Simulation summary

GaAl3P4 (P-43m), Sn on P's site, an ordered alloy | r²SCAN with HSE06 band edges (remark: a charge may not be stable; may be too deep; this method missed its lab check) | transition level above valence band (+2/+1) 0.12 eV | transition level below conduction band (+2/+1) 2.19 eV